First-principles data

## SiH3CH3* splitting into CH3* and SiH3* on the (111) facet of C54-TiSi2, Si-terminated, with 3.7 N(CH3)2 per nm² preadsorbed, 1.36 nm² cell
harmonic transition-state theory on rev-vdW-DF2 results
remark: this method missed its lab check on clean surfaces' barriers; the layer rearranges into a higher form than its reference, and a lower one may exist
log10 of the forward rate constant in s⁻¹ (200 °C): -9.0
log10 of the forward rate constant in s⁻¹ (300 °C): -5.7
log10 of the forward rate constant in s⁻¹ (400 °C): -3.3
log10 of the backward rate constant in s⁻¹ (300 °C, per site at unit coverages): -0.1
log10 of the reaction probability per collision from the gas (300 °C, if the layer doesn't block it): -18.3

## aqueous [Ti(C2H3O3)(OH)(H2O)4]²⁺, octahedral, singlet, ligand bound by 1 alcohol O, protonated at carboxyl O; ligand, in any protonation state: glycolate
ωB97M-V/SMD//B3LYP-D4 with no outer waters results
Wiberg bond order from Ti to the ligand's alcohol O: 1.19
Wiberg bond order from Ti to hydroxide: 1.17
lowest Wiberg bond order from Ti to water: 0.32
highest Wiberg bond order from Ti to water: 0.45

## NiSi [Pnma], defect pair of platinum and off-center nitrogen, each replacing one nickel atom,, MnP type structure, 96-site supercell, 3.44 Å apart, on lattice sites 2.65 Å apart, sharing no host neighbours, N beside 3 Si and 1 Ni
r2SCAN meta-GGA results
shortest N-Si distance: 1.80 Å
displacement of N off the lattice site: 1.01 Å

## amorphous oxide with a metal composition of In:Ga:Zn = 3:1:1, Ga atom (with a share of the trapped electrons; neighbours O at 1.82, 1.87 and 1.94 Å; nearest metal In at 2.59 Å; 2.11 Å from the defect) at an O vacancy holding one H (charge -1; as H on metal; the missing O was bonded to 2 In, 1 Ga and 1 Zn; nearest metals Zn at 2.0 Å, Ga at 2.1 Å, In at 2.3 Å, In at 2.5 Å and In at 3.2 Å)
r2SCAN meta-GGA results
remark: a learned potential made the glass; it may ionize in a larger cell; metals trap two of the electrons, and in HSE06 such forms are almost never as stable as charge +1
gain of s electrons in the atom's sphere (relative to the same atom without the defect): 0.08

## gaseous TiFI3
ωB97X-D3(BJ) results
dipole moment: 0.71 D

## HfSiO4 [I4_1/amd], defect pair of the O vacancy and N incorporated on the O sublattice (VO–NO), in its lowest form at each charge
HSE06 hybrid DFT results
remark: not checked against measurements
lowest principal value of the elastic dipole (positive if it expands the crystal) (charge +1, Fermi level at the valence band top): -2.1 eV
middle principal value of the elastic dipole (positive if it expands the crystal) (charge +1, Fermi level at the valence band top): 1.7 eV
highest principal value of the elastic dipole (positive if it expands the crystal) (charge +1, Fermi level at the valence band top): 11.6 eV

## aqueous equilibrium [Cu(C10H13N2O8)(H2O)]²⁻ ⇌ [Cu(C10H12N2O8)(H2O)]³⁻ + H⁺, ligand, in any protonation state: ethylenediaminetetraacetate
ωB97M-V/SMD//B3LYP-D4 with 12 explicit outer waters results
remark: this method missed its lab check; the method's mean absolute error on like measurements is 1.6 log units
pKa at 25 °C: 8.4
standard Gibbs energy of reaction at 25 °C: 47.7 kJ/mol

## amorphous oxide with a metal composition of In:Ga:Zn = 4:1:1, O atom (bonded to 2 Ga and 1 Zn; 2.48 Å from the defect) at an O vacancy with one H 4.2 Å away (charge -1; as H on metal; the missing O was bonded to 1 In and 2 Ga; the metals nearest to the vacant site are Zn at 1.7 Å, In at 1.8 Å, In at 2.3 Å, In at 2.4 Å and Ga at 3.5 Å)
LAK on r2SCAN geometries results
remark: such values missed their lab check; a learned potential made the glass; metals trap two of the electrons, and in HSE06 such forms are almost never as stable as charge +1
quadrupole coupling C_Q of ¹⁷O: 5.03 MHz